{"compound": "thermal atomic layer deposition of HfSi on the silicon-terminated HfSi(210) surface (lattice parameters b < c < a) using HfBr4 followed by Si2H6", "system": "doses: 10 Pa for 2 s then 100 Pa for 10 s, with 5 s purges", "method": "a mean-field microkinetic model on optB88-vdW//rev-vdW-DF2 (worse than guessing on published processes)", "remark": "this model missed its lab check; some by-products' volatility is assumed; no growth of HfSi; that may be false, as this functional puts deposition too far uphill", "net Hf growth per cycle (100 °C) [atoms/nm²]": 0.00, "net Si growth per cycle (100 °C) [atoms/nm²]": 0.00, "net Hf growth per cycle (200 °C) [atoms/nm²]": 0.00, "net Si growth per cycle (200 °C) [atoms/nm²]": 0.00, "net Hf growth per cycle (300 °C) [atoms/nm²]": 0.00, "net Si growth per cycle (300 °C) [atoms/nm²]": 0.00}